Simulation summary

Formula & System & Method & Remark & ε(+1/0) − E_VBM at ΔV/V = -1.5% (hydrostatic) [eV] & ε(+1/0) − E_VBM at ΔV/V = +1.5% (hydrostatic) [eV] & Defect level (+1/0) above Ev with -2% biaxial strain in the (001) plane, in the energetically preferred orientation [eV] & Defect level (+1/0) above Ev with +2% biaxial strain in the (001) plane, in the energetically preferred orientation [eV] & Thermodynamic transition level (+1/0) relative to the valence band maximum, uniaxial stress along [110] giving -1% strain, energetically preferred orientation [eV] & Thermodynamic transition level (+1/0) relative to the valence band maximum, uniaxial stress along [110] giving +1% strain, energetically preferred orientation [eV] \\
\hline
cubic BN & manganese substitutional on boron, most favourable atomic arrangement for each defect charge & HSE06 & the spin is unsure; not checked against measurements & 1.857 & 1.711 & 1.798 & 1.300 & 1.747 & 1.652 \\